{"compound": "α-cristobalite SiO2(101) surface with 4.9 single silanol groups/nm²", "system": "reaction O-H* + Ti(C5Me5)(OMe)3 → O-Ti(OMe)3* + C5Me5H (first ligand exchange), cell area 1.63 nm²", "method": "r²SCAN+rVV10", "remark": "not checked against measurements", "adsorption energy E_ads of the reactant (negative = exothermic) [eV]": -1.34, "net energy change from isolated reactants to isolated products [eV]": -0.66, "reaction energy ΔE at the best site sampled, with reactants and products at infinite separation [eV]": -0.77, "ΔE_rxn from separated reactants to products still adsorbed on the surface [eV]": -0.83, "ΔE_des (gaseous product) [eV]": 0.18}
{"compound": "fluorinated monoclinic HfO2(-111), with 18.3 F per nm²", "system": "one impact of a neutral 50 eV Xe atom, incident along the normal, on a line that passes 1.14 Å from F 1.0 Å above the top and 1.30 Å from Hf 0.5 Å below the top, slab at 0 K, depths below the host's highest atom, negative above it", "method": "r²SCAN molecular dynamics", "remark": "one trajectory, not a mean", "projectile depth at 49.6 fs [Å]": -0.72, "projectile depth at 53.7 fs [Å]": -0.55, "projectile depth at 113.8 fs [Å]": 0.01, "projectile depth at 221.5 fs [Å]": -1.72, "projectile depth at 310.7 fs [Å]": -3.62, "projectile depth at 370.5 fs [Å]": -4.91}